First-principles data

detailed balance with unit sticking on rev-vdW-DF2 run on AlH2(EtCp) adsorbed on Al-terminated Ni2Al3(10-11) (remark: this method missed its lab check on binding energies; an adsorbate's ring lies on the surface, and has nearly left its metal) finished: log10(kd/s⁻¹) for desorption at 200 °C = -5.6, log10(kd/s⁻¹) for desorption at 300 °C = -1.0, log10(kd/s⁻¹) for desorption at 400 °C = 2.2
detailed balance with unit sticking on optB88-vdW//rev-vdW-DF2 run on Ir(CH2CHCHCH2)Cp adsorbed on Ir(100) (remark: the same calculation in rev-vdW-DF2 missed its lab check on binding energies) finished: log10(kd/s⁻¹) for desorption at 200 °C = 2.1, log10(kd/s⁻¹) for desorption at 300 °C = 4.7, log10(kd/s⁻¹) for desorption at 400 °C = 6.5
detailed balance with unit sticking on rev-vdW-DF2 run on Al(iPr-amd)(CH3)2 adsorbed on Al/Cu-terminated η2-CuAl(001) (axes b < c < a), iPr-amd: N,N'-diisopropylacetamidinate (remark: this method missed its lab check on binding energies) finished: log10(kd/s⁻¹) for desorption at 200 °C = 9.1, log10(kd/s⁻¹) for desorption at 300 °C = 11.4, log10(kd/s⁻¹) for desorption at 400 °C = 12.9
detailed balance with unit sticking on r²SCAN+rVV10//rev-vdW-DF2 run on cyclo-CH2CH2CH2CH2CHCH adsorbed on the Si/Ti-terminated Ti5Si3(0001) surface (remark: the same calculation in rev-vdW-DF2 missed its lab check on binding energies; run without spin, with rev-vdW-DF2's change with spin added; the program warned about an electronic state) finished: log10(kd/s⁻¹) for desorption at 200 °C = -2.7, log10(kd/s⁻¹) for desorption at 300 °C = 0.9, log10(kd/s⁻¹) for desorption at 400 °C = 3.5
detailed balance with unit sticking on RPBE//rev-vdW-DF2 run on Ru(tmm)(CO)3 adsorbed on Al/Ru-terminated RuAl(110), tmm: trimethylenemethane (remark: the same calculation in rev-vdW-DF2 missed its lab check on binding energies; a pose with a barely broken bond is lower; some starts fell apart, so it may be short-lived) finished: log10(kd/s⁻¹) for desorption at 200 °C = 9.4, log10(kd/s⁻¹) for desorption at 300 °C = 11.1, log10(kd/s⁻¹) for desorption at 400 °C = 12.2
detailed balance with unit sticking on r²SCAN+rVV10//rev-vdW-DF2 run on HCl adsorbed on Al-terminated D023-ZrAl3(110) (remark: the same calculation in rev-vdW-DF2 missed its lab check on binding energies) finished: log10(kd/s⁻¹) for desorption at 200 °C = 11.3, log10(kd/s⁻¹) for desorption at 300 °C = 11.7, log10(kd/s⁻¹) for desorption at 400 °C = 11.9
detailed balance with unit sticking on rev-vdW-DF2 run on CH2C(OH)CHCO adsorbed on Rh(100) (remark: this method missed its lab check on binding energies) finished: log10(kd/s⁻¹) for desorption at 200 °C = -16.8, log10(kd/s⁻¹) for desorption at 300 °C = -10.4, log10(kd/s⁻¹) for desorption at 400 °C = -5.9